gaseous [CuCl]2, name: copper monochloride dimer; binary-encounter-Bethe (BEB) theory on G0W0 levels//ωB97X-D3(BJ) (remark: not checked against measurements); total electron-impact ionization cross section at 70 eV 13.0 Å²; total electron-impact ionization cross section at 100 eV 13.5 Å²; total electron-impact ionization cross section at 200 eV 12.4 Å²; total electron-impact ionization cross section at 500 eV 8.60 Å²; total electron-impact ionization cross section at 1000 eV 5.64 Å²